- V_O–2H complex near the interface of a-Al₂O₃ on a-In₃GaZn₂O₈, a-In₃GaZn₂O₈ side of interface 2, d = 6.7 Å: r2SCAN meta-GGA (remark: one site in one model; the defect moves or rebonds away from this site; a lower structure may be missing; the passivant doesn't stay bonded at the defect; an unsure charge correction; not checked against measurements) passivation reaction energy (negative if exothermic) exchanging atoms with H2 molecules (Fermi level at mid-gap of amorphous In3GaZn2O8) -2.25 eV
- reaction Fe(CO)₄(g) + e⁻ → Fe(CO)₃⁻(g) + CO⁺(g) + e⁻: r2SCAN-D4//ωB97X-D3(BJ) (remark: not checked against measurements; a ground state's spin is unsure) thermochemical threshold energy at 0 K 13.59 eV
- anatase TiO2 with 4 interstitial H and 1 Ti vacancy in 8 formula units, lowest in energy of the arrangements tried, cell shape and volume relaxed, space group P1, parent anatase cell axes with a ≤ b: PBEsol on r2SCAN+rVV10 geometries (remark: not checked against measurements) mean Born effective charge of H along a 0.83 e, mean Born effective charge of H along b 0.72 e, mean Born effective charge of H along c 0.52 e
- In3AlAs4 [P-43m], interstitial Ti, an ordered alloy: r2SCAN+rVV10 with HSE06 band edges (remark: a lower state may be missing; a further charge may be stable) lowest stable charge 0.00 e
- monoclinic hafnium dioxide [P2₁/c], Ru substituting for Hf, charge -3, spin 1/2, about C1 symmetry, nucleus: O with 2 Hf at 1.93 to 1.94 Å, 3.13 Å from the atom with the most spin: r2SCAN on HSE06 geometries (remark: this charge is never the stable one) quadrupole coupling eQVzz/h of ¹⁷O 1.26 MHz, net spin on the atom (in its Voronoi cell) 0.006 electrons
- the reaction Mo(CO)6* → Mo(CO)5* + CO* on Si-terminated hexagonal MoSi2(10-11): rev-vdW-DF2 (remark: this method puts whole depositions too far uphill; the surface itself rearranges) reaction energy (each species adsorbed separately) -1.70 eV
- Mg3TiNi2 [Fd-3m], r2SCAN structure: r2SCAN + Boltzmann transport with a constant mean free path (remark: this method missed its lab check) apparent carrier density from the size of the mean Hall coefficient at 295 K 2.24 ×10²² cm⁻³, Hall mobility at 295 K per nm of mean free path 1.23 cm²/(V s)
- gas-phase dissociative electron attachment e⁻ + GeCl2(NCMe) → GeCl2⁻ + MeCN, NCMe: acetonitrile: B2GP-PLYP-D3(BJ)//ωB97X-D3(BJ) (remark: not checked against measurements) thermochemical threshold energy at 0 K -0.92 eV
- c-elemental silicon, B interstitial defect, total magnetic moment 0 μB for q = +1 and 1 μB for q = 0: HISS + one-dimensional multiphonon theory with HSE06 coupling (remark: one charge is never the lowest (negative U); the carrier changes its orbital on the way; from an extrapolated curve; other routes probably dominate; such values missed their lab check badly, and real capture can be far faster) direct multiphonon capture cross-section at 300 K (electron capture at charge +1) 2.2e-15 cm²
- the gas-phase dissociation Mo(PhEt)(CO)2 → Mo(PhEt)(CO) + CO, PhEt: ethylbenzene: ωB97M-V//ωB97X-D3(BJ) (remark: not checked against measurements; far from the other functionals) bond dissociation energy at 0 K 1.88 eV
- gas-phase dissociative ionization e⁻ + Cr(acac)2 → Cr(acac) + acac⁺ (rearranged) + 2 e⁻, acac: acetylacetonato: PBE0-D3(BJ)//ωB97X-D3(BJ) (remark: not checked against measurements) thermochemical threshold energy at 0 K 13.69 eV
- CH₃CHCH₂* → CH₃CHCH* + H* on the N-terminated ε-TaN(101̄1) surface: harmonic transition-state theory on optB88-vdW//rev-vdW-DF2 (remark: the same calculation in rev-vdW-DF2 missed its lab check on barriers) log10 of the forward rate constant in s⁻¹ (200 °C) 6.7, log10 of the forward rate constant in s⁻¹ (300 °C) 7.9, log10 of the forward rate constant in s⁻¹ (400 °C) 8.8, log10 of the backward rate constant in s⁻¹ (300 °C, per site at unit coverages) 2.8, log10 of the reaction probability per collision from the gas (300 °C) 0.0